Computed values

1. a-SiO2 with a surface OH coverage of 4.1 per nm², RuO4 adsorbed on a full inhibitor layer of benzotriazole (bound by benzotriazole + OH* → C6H4N3* + H2O; 2.1 per nm²), 1.45 nm² cell: transition-state theory on rev-vdW-DF2//r2SCAN+rVV10 (remark: not checked against measurements; one patch of a glass that a learned potential made; the slab has a lower form; with estimated vibrations) Arrhenius activation energy of molecular desorption at 250 °C 0.39 eV, decadic logarithm of the molecular desorption rate constant in s⁻¹ at 150 °C 10.7, decadic logarithm of the molecular desorption rate constant in s⁻¹ at 250 °C 11.6, decadic logarithm of the molecular desorption rate constant in s⁻¹ at 350 °C 12.2